{"formula": "(11-20) Al1 B1 N2 surface", "sg": "R3m, #160", "case": "7.2-Å-thick slab", "xc": "r2SCAN", "remark": "doubtful: it includes the strain energy of another functional's geometry", "surface energy γ [J/m²]": 1.3}
{"formula": "PtNiSi2", "sg": "Pmc21", "case": "neutral Pt-on-Ni antisite, 32-atom cell", "xc": "r²SCAN+rVV10", "DOS within ~0.4 eV of EF [states/eV per atom]": 0.250}
{"formula": "ZrGe2Si3N8", "sg": "C2/m", "xc": "rSCAN", "remark": "doubtful: it includes the strain energy of another functional's geometry", "formation energy [eV per atom]": -0.7}
{"formula": "Al2 Ga3 N5", "sg": "Cm, #8", "case": "neutral vacancy on the gallium sublattice (V_Ga) (site 1 of 3), relative to the pure elements, supercell of 30 atoms", "xc": "PBEsol", "ΔEf [eV]": 7.6}
{"formula": "copper gallium oxide", "case": "sheet", "xc": "PBEsol", "DOS within ~0.4 eV of EF [states/eV per atom]": 0.298}
{"formula": "β-GaS", "sg": "P63/mmc", "case": "sheet, 1 layer", "xc": "revPBE+D3(BJ)", "remark": "doubtful: the cell isn't fully relaxed", "CBM depth below vacuum [eV]": 3.5}
{"formula": "magnesium stannide", "case": "(111) film, roughly 12 Å in thickness, outermost Mg sites occupied by Hg", "xc": "r2SCAN", "DOS within ~0.2 eV of EF [states/eV per atom]": 0.131}
{"formula": "Al1 As4 In5 P2", "sg": "Pmm2, #25", "xc": "r2SCAN", "me* [m_0]": 0.05}
{"formula": "Ge1 Si1", "sg": "Pmma, #51", "case": "neutral vacancy on the germanium sublattice (V_Ge), 32 atoms per supercell", "xc": "PBEsol", "average outward displacement of the defect's nearest neighbors [Å]": -0.355, "displacement d_max of the most displaced host atom [Å]": 0.474}
{"formula": "B3SbAs2", "sg": "Imm2", "case": "(010) surface, 5.2 Å film", "xc": "PET-OMat-S (machine-learned potential)", "surface energy γ [J/m²]": 1.5}
{"formula": "Al4 Ba1", "sg": "I4/mmm, #139", "case": "substitutional germanium impurity at the aluminum site (Ge_Al) (5-fold site), +1.5% biaxial strain in the (001) plane, 1/20 doping", "xc": "PBE", "remark": "doubtful: it includes the strain energy of another functional's geometry", "substitution energy [eV]": -0.2}
{"formula": "ZrO2", "sg": "Pca21", "case": "(100) surface, 5.3 Å film", "xc": "HSE06@PBE", "CBM depth below vacuum [eV]": 2.9, "experiment": "ZrO2 (phase not stated): electron affinity 2.5 eV"}
{"formula": "Al1 Ga9 In2 S9 Se3", "sg": "P31m, #157", "xc": "LDA", "hole effective mass (harmonic mean over directions) [m_0]": 0.313}
{"formula": "carbon", "sg": "R-3m, #166", "case": "sheet, layer count 4", "xc": "rVV10", "cleavage energy Ecl [J/m²]": 0.5}
{"formula": "Ga2 In2 Se3 Te1", "sg": "P3m1, #156", "case": "substitutional bismuth impurity at the tellurium site (Bi_Te), 1 out of 4", "xc": "HSE03", "remark": "doubtful", "net magnetic moment of the simulation cell (spin only) [Bohr magnetons]": 0.000, "maximum spin magnetic moment on a single atom [Bohr magnetons]": 0.000}
{"formula": "As2Te3", "case": "sheet", "xc": "RPBE+D3", "VBM depth below vacuum [eV]": 4.3}